First-principles data

r²SCAN gives Sc6CrBi2 [P-62m] a states at Fermi level with spin-orbit coupling of 0.22 per eV per atom.

r²SCAN+rVV10 gives EuKGeSe4 [#11] a mean Bader charge (K) of 0.83 e, a mean Bader charge (Eu) of 1.63 e, a mean Bader charge (Ge) of 0.98 e and a mean Bader charge (Se) of -0.86 e.

r²SCAN gives K2InSi4O10(OH) [P21/m] an electrons per atom (filled shells, K 3p) of 6.0, a band centre from the valence band top (filled shells, K 3p) of -10.90 eV, an electrons per atom (filled shells, In 5s) of 0.5, a band centre from the valence band top (filled shells, In 5s) of -4.93 eV, an electrons per atom (filled shells, In 5p) of 0.7 and a band centre from the valence band top (filled shells, In 5p) of -3.12 eV.

r²SCAN gives BaCuZn2 [R3m] an interband ε2 (3 eV) of 5.1 and an interband ε2 (5 eV) of 4.1.

r²SCAN+rVV10 shifted to the HSE06 gap predicts that VAt2 [P-3m1] has an onset of direct absorption at 1 per μm of 3.47 eV, a calculated onset above band gap of 0.10 eV, an onset of direct absorption at 10 per μm of 3.71 eV, a direct absorption at 589 nm of 0.00 per μm and an efficiency of an ideal solar cell 0.5 μm thick by direct absorption of 1.3 %.

r²SCAN gives Nb2Zr [#139] a plasma frequency of 5.44 eV, a rms Fermi velocity of 4.06 ×10⁵ m/s, a resistivity times mean free path of 7.26 ×10⁻¹⁶ Ω m², a lowest plasma frequency of 4.48 eV, a highest plasma frequency of 5.86 eV and a resistivity times mean free path along best axis of 6.34 ×10⁻¹⁶ Ω m².

r²SCAN predicts that CaMn4Ge6 [I-42m] has a field gradient Vzz (Ca) of 1.83 ×10²¹ V/m², a field gradient's asymmetry (Ca) of 0.29, a quadrupole coupling size (Ca) of 1.81 MHz, a highest NQR line (Ca) of 0.384 MHz, a field gradient Vzz (Mn) of -5.27 ×10²¹ V/m² and a field gradient's asymmetry (Mn) of 0.67.

r²SCAN+rVV10 predicts that Pu3NpK3S8 [#166] has an electron density of states mass of 6.9 m_e, an effective density of conduction states at 300 K of 4.5e+20 per cm³, a distance to the next conduction band of its spin of 0.03 eV, a distance to the conduction bottom of the other spin of 0.90 eV, a hole mass of 2.4 m_e and a hole density of states mass of 2.0 m_e.

HSE gives TiK2Si6O15 [#4] a calculated least direct gap of 5.45 eV and a calculated band gap with spin-orbit coupling of 5.45 eV.

r²SCAN predicts that GdAl22O34 [P-1] has a gap slope with pressure of 14.5 meV/GPa, a calculated gap slope with log volume of -2.35 eV, a log moment slope with log volume of 0.03 and a hydrostatic bulk modulus of 162 GPa.

r²SCAN predicts that Pd2AgTe [Fm-3m] has a states at Fermi level with spin-orbit coupling of 0.40 per eV per atom.

r²SCAN predicts that RhSc6Se2 [#189] has a density of 4.89 g/cm³.

r²SCAN+rVV10 predicts that C4H4N6O4 [#14] has a distance to the next valence band of 0.00 eV.

r²SCAN shifted to the HSE06 gap gives InSbF6 [C2/m] an onset of direct absorption at 1 per μm of 4.86 eV, a calculated onset above band gap of 0.59 eV, an onset of direct absorption at 10 per μm of 4.89 eV, a direct absorption at 589 nm of 0.00 per μm and an efficiency of an ideal solar cell 0.5 μm thick by direct absorption of 0.0 %.

r²SCAN+rVV10 predicts that Ba2ScHfSe6 [Fm-3m] has a volume of 28.1 Å³ per atom.

r²SCAN predicts that CuTi6Sb2 [#189] has a resistivity times mean free path along worst axis of 66.5 ×10⁻¹⁶ Ω m².